Simulation summary

Q: What does r2SCAN+rVV10 give for a top Si atom (originally bonded to 4 O) carrying 1 CF3COO (the surface has 1 H on its O atoms) on amorphous SiO2 with 1.4 free OH per nm² (1.45 nm² slab cell) (remark: a state may be metastable; one patch of a glass that a learned potential made; the site is in a strained three-membered ring; the surface is metastable, as it has a lower form)?
A: The outward relaxation of the Si atom is -0.26 Å.